First-principles data

SmLi3Sb2 in P-3m1, Te incorporated on the Sb sublattice, growth conditions giving the lowest defect formation energy by r²SCAN with HSE06 band edges => ΔHf (EF = E_VBM + Eg/2) 0.04 eV
Bi10Mo3O24 in C2, interstitial Bi, in the growth that favours it most by r²SCAN with HSE06 band edges (remark: further charges may be stable) => ΔHf (EF = E_VBM + Eg/2) 1.78 eV